Task: estimate the DFT (r2SCAN) result for MgMn2SSe2 (space group Imm2) (remark: not the ground state).
Answer: formation energy -1.1 eV/atom

Q: What does vdW-DF2 give for Hf4VSSe9 (space group P3m1) (remark: doubtful: it includes the strain energy of another functional's geometry)?
A: The formation energy is -1.2 eV/atom.